Simulation summary

Within PBEsol on HSE06 geometries, the H_i–Ga_Si pair in alpha-quartz O2Si in P3_221 (charge -1, spin 1/2, about C1 symmetry, nucleus: O with 1 Si at 1.59 Å, 1 H at 1.66 Å and 1 Ga at 1.93 Å, 1.93 Å from the atom with the most spin) (remark: this charge is never the stable one) is found to have an isotropic ¹⁷O hyperfine coupling a of -75.3 MHz, an axial ¹⁷O hyperfine coupling b (A∥ = a + 2b) of -12.4 MHz and a net spin on the atom (in its Voronoi cell) of 0.085 electrons.
Within HSE06 hybrid DFT, the B_i defect in baddeleyite-type HfO2 (charge +2, spin 1/2, about C1 symmetry, nucleus: O with 1 B at 1.44 Å and 3 Hf at 2.20 to 2.31 Å, 1.44 Å from the atom with the most spin) (remark: this charge is never the stable one) is found to have an isotropic ¹⁷O hyperfine coupling a of -17.8 MHz, an axial ¹⁷O hyperfine coupling b (A∥ = a + 2b) of -6.21 MHz, a net spin on the atom (in its Voronoi cell) of 0.040 electrons, a net s spin on the atom (in its PAW sphere) of 0.002 electrons and a net p spin on the atom (in its PAW sphere) of 0.022 electrons.